amorphous InGaZnO<sub>4</sub> quenched at 3 K/ps, O atom (bonded to 1 In, 1 Ga and 1 Zn; 2.99 Å from the defect) at an O vacancy holding one H (charge +1; as H on metal; the missing O was bonded to 2 In and 1 Ga; nearest metals Ga at 1.8 Å, In at 2.0 Å, In at 2.4 Å, Zn at 3.2 Å and Zn at 3.3 Å); HSE06 on r²SCAN geometries (remark: such values missed their lab check; a learned potential made the glass); C_Q(¹⁷O) 6.11 MHz